DFT results

At the DFT-r2SCAN level, Lu2Ni2Al (Immm) (remark: not checked against measurements) shows a PDOS_Al-s(E_F)/ΣPDOS(E_F) of 1 % and a PDOS_Al-p(E_F)/ΣPDOS(E_F) of 22 %.